P213 RuSi(100) on Fd-3m Ge(111) was studied in r2SCAN+rVV10 with HSE06 band edges, where its valence-band offset (film minus the substrate) equals 0.01 eV and its conduction-band offset (film minus the substrate) equals 0.04 eV.
Within r2SCAN+rVV10 with HSE06 band edges, rock-salt magnesium oxide (100) on rhombohedral GST124(0001) is found to have a valence-band offset (film minus the substrate) of -1.73 eV.
Within r2SCAN+rVV10 with HSE06 band edges, I-42m Cu2CdSnTe4(101) on P-3m1 CaMg2As2(0001) is found to have a valence-band offset (film minus the substrate) of -0.07 eV and a conduction-band offset (film minus the substrate) of -1.40 eV.
cubic indium antimonide (110) on zircon-type gadolinium vanadate (100) was studied in r2SCAN+rVV10 with HSE06 band edges (remark: 4f levels left out), where its valence-band offset (film minus the substrate) equals 4.06 eV.
ferroelectric orthorhombic zirconia(100) on scheelite-type zirconium germanate (001) was studied in r2SCAN+rVV10 with HSE06 band edges, where its valence-band offset (film minus the substrate) equals 0.28 eV and its conduction-band offset (film minus the substrate) equals -0.04 eV.
orthorhombic antiperovskite Sr3SiO(100) on spinel zinc thioaluminate (110) was studied in r2SCAN+rVV10 with HSE06 band edges, where its valence-band offset (film minus the substrate) equals 3.35 eV and its conduction-band offset (film minus the substrate) equals 0.62 eV.
hexagonal aluminum nitride (10-10) on trigonal Mg4Ta2O9(0001) was studied in r2SCAN+rVV10 with HSE06 band edges, where its valence-band offset (film minus the substrate) equals 1.95 eV and its conduction-band offset (film minus the substrate) equals 1.71 eV.
Within r2SCAN+rVV10 with HSE06 band edges, hexagonal BaAgP(10-10) on tetragonal actinium oxybromide (001) is found to have a valence-band offset (film minus the substrate) of 4.28 eV and a conduction-band offset (film minus the substrate) of -0.17 eV.